formula, symmetry, method, incompressibility [GPa]
BaLaCuS3, #62, DFT (r2SCAN), 65
TaNi12CuZn2, #139, DFT (r2SCAN), 207
La3AgSnS7, #173, DFT (r2SCAN), 61
CoNi2Bi2S2, #12, r2SCAN+rVV10, 69